DFT results

compound; space group; case; functional; remark; result
monoclinic Cu4In4MgPb5; C2/m, No. 12; -; PBEsol; doubtful: the cell and its end members may not have kept one structure; ΔE_mix vs. Cmmm Mg3Cu2In2 and Cmmm Pb3Cu2In2 -11.53 meV atom⁻¹
(001)-oriented orthorhombic CN2Nb3 surface; Immm, No. 71; film thickness 4.7 Å; PBEsol; -; electronic density of states near the Fermi level (within about 0.2 eV) 0.486 states/eV per atom